DFT results

crystal  symmetry  system  theory  work function [eV]
(100) tetragonal Co2 Ir1 Rh1 surface  No. 119  thickness t = 5.4 Å  PBEsol  5.14
Au2Ag3  Immm  (001) surface, 21.5 Å film  r2SCAN  4.04